Computed values

Compound; Case; Functional; Remark; Result
an O vacancy with added SH near the interface of amorphous Al2O3 on amorphous InGaZnO4; 0.2 Å into the amorphous InGaZnO4 from interface 1; TASK; "one site in one model; one charge is only metastable; the glass itself may hold the carrier; the passivant doesn't stay bonded at the defect; the same calculation in HSE06 missed its lab check"; thermodynamic charge-state transition energy (+4/+3) measured from the valence band top of amorphous InGaZnO4 -0.16 eV
C on O's site with added H near the interface of amorphous SiO2 on amorphous InGaZnO4 (model 2); 1.7 Å from interface 1 on the amorphous SiO2 side; TASK; "one site in one model; one charge is only metastable; the passivant doesn't stay bonded at the defect; its depth differs with its charge; the same calculation in HSE06 missed its lab check"; thermodynamic charge-state transition energy (+2/+1) measured from the valence band top of amorphous InGaZnO4 -0.09 eV